Simulation summary

* HfSiCSn in R3m, keeping the GeSiCSn lattice: HSE (remark: without LO-TO splitting) ω_max(Γ) 740 cm^-1